Computed values

Hf3Ni4P4 (Immm) by r2SCAN → number of 5d electrons per hafnium atom in filled states 3.3, centroid of the occupied Hf 5d PDOS (EF = 0) -3.92 eV, number of 3d electrons per nickel atom in filled states 8.9, centroid of the occupied Ni 3d PDOS (EF = 0) -2.68 eV, number of 3p electrons per phosphorus atom in filled states 3.8, centroid of the occupied P 3p PDOS (EF = 0) -5.39 eV
Zr3FeAl3Sn2 (P-62m, No. 189) by r2SCAN → number of 5s electrons per tin atom in filled states 1.2, centroid of the occupied Sn 5s PDOS (EF = 0) -8.63 eV, number of 5p electrons per tin atom in filled states 3.0, centroid of the occupied Sn 5p PDOS (EF = 0) -3.45 eV
La2RuPt (P4/mmm, No. 123) by r2SCAN → number of 5d electrons per lanthanum atom in filled states 2.1, centroid of the occupied La 5d PDOS (EF = 0) -2.48 eV, number of 4f electrons per lanthanum atom in filled states 0.2, centroid of the occupied La 4f PDOS (EF = 0) -1.81 eV, number of 4d electrons per ruthenium atom in filled states 7.4, centroid of the occupied Ru 4d PDOS (EF = 0) -1.53 eV
Cu2HfTe2S (C2/m) by r2SCAN → number of 3d electrons per copper atom in filled states 9.7, Cu 3d-band center vs. VBM (occupied states) -2.95 eV, number of 5d electrons per hafnium atom in filled states 2.9, number of 5s electrons per tellurium atom in filled states 1.8, Te 5s-band center vs. VBM (occupied states) -11.92 eV, number of 5p electrons per tellurium atom in filled states 4.5
IrPdZnAl (P4mm) by r2SCAN → number of 3p electrons per aluminum atom in filled states 2.3, centroid of the occupied Al 3p PDOS (EF = 0) -4.85 eV
Ca6MgAu2 (Immm, No. 71) by r2SCAN → number of 5d electrons per gold atom in filled states 9.8, centroid of the occupied Au 5d PDOS (EF = 0) -4.87 eV
BaBi6O4(PO4)4 (P-1, No. 2) by r2SCAN → number of 3p electrons per phosphorus atom in filled states 1.0, P 3p-band center vs. VBM (occupied states) -4.88 eV, number of 2p electrons per oxygen atom in filled states 5.0, O 2p-band center vs. VBM (occupied states) -2.57 eV
ScHf3Zr3N8 (R-3m, No. 166) by r2SCAN → number of 3d electrons per scandium atom in filled states 1.4, centroid of the occupied Sc 3d PDOS (EF = 0) -3.89 eV, number of 5d electrons per hafnium atom in filled states 2.2, centroid of the occupied Hf 5d PDOS (EF = 0) -4.35 eV, number of 4d electrons per zirconium atom in filled states 2.3, centroid of the occupied Zr 4d PDOS (EF = 0) -4.10 eV
TlSr2OsO6 (P1, No. 1) by r2SCAN → number of 2p electrons per oxygen atom in filled states 4.9, O 2p-band center vs. VBM (occupied states) -3.47 eV
La8MgGa2 (Immm, No. 71) by r2SCAN → number of 4p electrons per gallium atom in filled states 2.0, centroid of the occupied Ga 4p PDOS (EF = 0) -1.42 eV
Cu2AgAl (Pmmn, No. 59) by r2SCAN → number of 3d electrons per copper atom in filled states 9.8, centroid of the occupied Cu 3d PDOS (EF = 0) -3.22 eV, number of 4d electrons per silver atom in filled states 9.8, centroid of the occupied Ag 4d PDOS (EF = 0) -5.79 eV, number of 3p electrons per aluminum atom in filled states 2.8, centroid of the occupied Al 3p PDOS (EF = 0) -3.78 eV
ScZrFeNi (P4mm, No. 99) by r2SCAN → number of 3d electrons per scandium atom in filled states 1.9, centroid of the occupied Sc 3d PDOS (EF = 0) -1.86 eV, number of 4d electrons per zirconium atom in filled states 3.2, centroid of the occupied Zr 4d PDOS (EF = 0) -2.36 eV, number of 3d electrons per iron atom in filled states 6.9, centroid of the occupied Fe 3d PDOS (EF = 0) -1.51 eV
Ca2MgIn8 (P4/mmm, No. 123) by r2SCAN → number of 5s electrons per indium atom in filled states 1.3, centroid of the occupied In 5s PDOS (EF = 0) -5.12 eV, number of 5p electrons per indium atom in filled states 2.2, centroid of the occupied In 5p PDOS (EF = 0) -2.72 eV
La3Pd4P4 (Immm, No. 71) by r2SCAN → number of 3p electrons per phosphorus atom in filled states 3.7, centroid of the occupied P 3p PDOS (EF = 0) -3.84 eV
C12H9Br2NO2S (P-1, No. 2) by r2SCAN+rVV10 → number of 2p electrons per nitrogen atom in filled states 3.8, N 2p-band center vs. VBM (occupied states) -5.59 eV, number of 3p electrons per sulfur atom in filled states 1.5, S 3p-band center vs. VBM (occupied states) -7.70 eV, number of 4p electrons per bromine atom in filled states 5.0, Br 4p-band center vs. VBM (occupied states) -2.40 eV
C10H17N3O5S (P21, No. 4) by r2SCAN+rVV10 → number of 2p electrons per nitrogen atom in filled states 3.5, N 2p-band center vs. VBM (occupied states) -5.98 eV, number of 3p electrons per sulfur atom in filled states 4.4, S 3p-band center vs. VBM (occupied states) -1.72 eV
Ta2Ir2SnSi (Pm, No. 6) by r2SCAN → number of 5p electrons per tin atom in filled states 3.0, Sn 5p-band center vs. VBM (occupied states) -3.12 eV, number of 3p electrons per silicon atom in filled states 3.0, Si 3p-band center vs. VBM (occupied states) -3.18 eV
Co6GeB2 (Immm, No. 71) by r2SCAN → number of 3d electrons per cobalt atom in filled states 7.8, centroid of the occupied Co 3d PDOS (EF = 0) -2.54 eV, number of 4s electrons per germanium atom in filled states 1.4, centroid of the occupied Ge 4s PDOS (EF = 0) -10.45 eV, number of 4p electrons per germanium atom in filled states 3.1, centroid of the occupied Ge 4p PDOS (EF = 0) -5.16 eV
BaPt2SnSb (P21/m, No. 11) by r2SCAN → number of 5p electrons per tin atom in filled states 2.9, centroid of the occupied Sn 5p PDOS (EF = 0) -3.24 eV, number of 5s electrons per antimony atom in filled states 1.7, centroid of the occupied Sb 5s PDOS (EF = 0) -9.72 eV, number of 5p electrons per antimony atom in filled states 3.6, centroid of the occupied Sb 5p PDOS (EF = 0) -3.67 eV
Mn6Co5Ni (Immm) by r2SCAN → number of 3d electrons per manganese atom in filled states 5.8, centroid of the occupied Mn 3d PDOS (EF = 0) -2.13 eV, number of 3d electrons per cobalt atom in filled states 7.9, centroid of the occupied Co 3d PDOS (EF = 0) -1.80 eV, number of 3d electrons per nickel atom in filled states 8.7, centroid of the occupied Ni 3d PDOS (EF = 0) -2.39 eV
K2NaBiSb2 (Ibam, No. 72) by r2SCAN+rVV10 → number of 3p electrons per potassium atom in filled states 6.0, K 3p-band center vs. VBM (occupied states) -15.29 eV, number of 6s electrons per bismuth atom in filled states 2.0, Bi 6s-band center vs. VBM (occupied states) -11.11 eV, number of 6p electrons per bismuth atom in filled states 2.9, number of 5s electrons per antimony atom in filled states 1.8
Ba6IrS2I3 (C2/m, No. 12) by r2SCAN+rVV10 → number of 5p electrons per iodine atom in filled states 5.7, centroid of the occupied I 5p PDOS (EF = 0) -5.36 eV
Sc3Ni2Au (P4/mmm) by r2SCAN → number of 3d electrons per scandium atom in filled states 1.9, centroid of the occupied Sc 3d PDOS (EF = 0) -2.17 eV, number of 3d electrons per nickel atom in filled states 8.9, centroid of the occupied Ni 3d PDOS (EF = 0) -2.08 eV, number of 5d electrons per gold atom in filled states 9.6, centroid of the occupied Au 5d PDOS (EF = 0) -5.29 eV
Ba2MgRh4Sb3 (P-4m2) by r2SCAN → number of 5p electrons per barium atom in filled states 6.0, centroid of the occupied Ba 5p PDOS (EF = 0) -13.32 eV, number of 4d electrons per rhodium atom in filled states 8.7, centroid of the occupied Rh 4d PDOS (EF = 0) -2.25 eV, number of 5s electrons per antimony atom in filled states 1.6, centroid of the occupied Sb 5s PDOS (EF = 0) -9.91 eV